AlClI2* → AlI2* + Cl* on Al/Cu-terminated η2-CuAl(001) (axes b < c < a) by optB88-vdW//rev-vdW-DF2 (remark: the same calculation in rev-vdW-DF2 missed its lab check) → activation energy from the adsorbed reactant 0.30 eV, transition-state energy relative to the gas-phase reactant -2.23 eV